{"formula": "SiH4 adsorbed on Si-terminated IrSi(011) (axes b < a < c) precovered with 2.5 CH2CHCH2 per nm²", "case": "1.57 nm² cell", "xc": "RPBE//rev-vdW-DF2", "remark": "the same calculation in rev-vdW-DF2 missed its lab check on clean surfaces", "adsorption energy ΔE_ads (exothermic negative) [eV]": 0.17}